Calculated properties

Crystal	System	Method	Remark	Result
amorphous InGaZnO4	Zn atom (bonded to 4 O; 2.71 Å from the defect) at interstitial H (charge +1; as a hydroxyl; nearest metals In at 2.6 Å, Ga at 2.7 Å, Zn at 2.7 Å, Zn at 2.8 Å and Ga at 3.0 Å)	DFT-r2SCAN	not checked against measurements; a learned potential made the glass; without the cell's charged background, about 0.2 eV higher per unit of positive charge; with the core hole its sign may differ	initial-state contribution to the Zn 1s binding energy shift from the average over Zn atoms in the defect-free film 0.11 eV; Zn 1s binding energy shift without final-state effects, relative to the same atom in the absence of the defect 0.05 eV
amorphous In-Zn-O with In:Zn = 1:2	In atom (neighbours O at 2.10, 2.10, 2.12, 2.13, 2.37 and 2.52 Å; nearest metal In at 3.05 Å; 4.2 Å from the defect) at an O vacancy (charge +1; the missing O was bonded to 2 In and 2 Zn; nearest metals In at 1.8 Å, Zn at 2.0 Å, In at 2.6 Å, Zn at 3.0 Å and Zn at 3.0 Å)	LAK on r2SCAN geometries	not checked against measurements; a learned potential made the glass; the isotropic part lacks core polarization; this form is never the stable one in HSE06	isotropic hyperfine interaction with the indium-115 nucleus 12.2 MHz; ¹¹⁵In HFCC (smallest-magnitude principal component) 11.0 MHz; principal value of A(¹¹⁵In) with the second-largest magnitude 11.5 MHz; A_max(¹¹⁵In) (hyperfine principal value of largest magnitude) 14.1 MHz
Pbcn HfO2 with Sn on 6.25% of cation sites and uncompensated O vacancies on 1.56% of O sites	unstressed, disorder represented by a single Hf30Sn2O63 quasirandom cell	DFT (LDA)	not checked against measurements	minimum pseudocubic lattice parameter 4.884 Å; middle pseudocubic lattice parameter 5.144 Å; maximum pseudocubic lattice parameter 5.632 Å
amorphous In-Ga oxide (In:Ga = 1:1)	O atom (bonded to 2 In and 1 Ga; 3.68 Å from the defect) at interstitial H (charge +1; as a hydroxyl; nearest metals Ga at 2.4 Å, In at 2.7 Å, Ga at 2.8 Å, In at 2.9 Å and In at 3.1 Å)	DFT-r2SCAN	such values missed their lab check; a learned potential made the glass; includes a lasting rearrangement of the glass	oxygen-17 quadrupolar coupling C_Q 6.02 MHz; asymmetry parameter η of the electric field gradient tensor 0.20
a-InGaZnO (In:Ga:Zn = 1:2:1)	O atom (bonded to 2 In, 1 Ga and 1 Zn; 3.81 Å from the defect) at an O vacancy (charge +2; the missing O was bonded to 2 In and 1 Ga; nearest metals In at 2.4 Å, Ga at 2.6 Å, Ga at 2.8 Å, In at 3.0 Å and Ga at 3.2 Å)	DFT-r2SCAN	such values missed their lab check; a learned potential made the glass	oxygen-17 quadrupolar coupling C_Q 1.08 MHz; asymmetry parameter η of the electric field gradient tensor 0.13
a-InGaZnO (In:Ga:Zn = 2:1:2)	O atom (bonded to 2 In and 1 Zn; 3.64 Å from the defect) at interstitial H (charge +1; as a hydroxyl; nearest metals In at 2.5 Å, In at 2.7 Å, In at 2.8 Å, Zn at 2.8 Å and In at 2.9 Å)	DFT-r2SCAN	such values missed their lab check; a learned potential made the glass; includes a lasting rearrangement of the glass	oxygen-17 quadrupolar coupling C_Q 5.80 MHz; asymmetry parameter η of the electric field gradient tensor 0.45
neutral Ti atom interacting with a neutral I atom in vacuum	lowest state found, positive when the dipole vector (− to +) points toward I	scalar-relativistic r2SCAN	-	dipole moment μ at an interatomic distance of 0.6 Å -1.05 D; dipole moment μ at an interatomic distance of 0.7 Å -3.42 D; dipole moment μ at an interatomic distance of 0.8 Å -2.67 D; dipole moment μ at an interatomic distance of 0.9 Å -2.32 D; dipole moment μ at an interatomic distance of 1 Å -0.88 D; dipole moment μ at an interatomic distance of 1.1 Å 0.22 D
NH2/H-terminated Si(100)-(2×1) (one of each per dimer, all NH2 on the same side of the dimer row)	(dimethylamino)trimethylsilane adsorbed, cell footprint 1.18 nm²	optB88-vdW//r2SCAN+rVV10	not checked against measurements	energy change on adsorption of the intact molecule (negative if bound) -0.69 eV
a free-standing (112) film of 8 cation layers cut from tetragonal (P42/nmc) ZrO2	indexed on a 3.6 × 3.6 × 5.2 Å cell, with 2 × (O replaced by 2 F) on each face per 37 Å² cell	LDA on r2SCAN+rVV10 geometries	not checked against measurements	surface energy (mean of both faces, relative to the crystal and free HF and H2O at 0 K) -0.47 J/m2; excess energy over the bulk monoclinic (P21/c) polymorph and free HF and H2O molecules at 0 K -82.1 meV per cation; E(parent bulk) − E(monoclinic P21/c bulk) 54.7 meV per cation; surface reaction energy for HF on the bare film, per O swapped for 2 F with H2O eliminated (negative if downhill) -2.622 eV; vacuum-level difference ΔE_vac between the two sides (absolute value) 0.00 eV
splitting of CHCHCHCHC* into co-products CHCHCHC* and CH* on the (111) face of iridium	-	r2SCAN+rVV10//rev-vdW-DF2	the same calculation in rev-vdW-DF2 missed its lab check	activation energy from the adsorbed reactant 1.17 eV
an extra Zn atom in amorphous SiOₓ with x = 1.5	charge +2, Fermi level at mid-gap, mean over cells' lowest sites	PBEsol on r2SCAN geometries	not checked against measurements; the glass is a bond-switching model	dissolution energy relative to bulk Zn 3.76 eV; solution energy with a gas-phase Zn atom as reference 2.18 eV
the gas-phase dissociative ionization e⁻ + CuCl(C2H4) → CuCl⁺ + C2H4 + 2 e⁻	-	PBE0-D3(BJ)//ωB97X-D3(BJ)	not checked against measurements	E_th (thermochemical, 0 K) 11.65 eV